Crystal  Space group  System  Method  Density of states within about 0.4 eV of the Fermi energy [states/eV per atom]
Fe3SnC  Pm-3m  As substituting for Sn, 1 in 8  DFT-LDA  1.097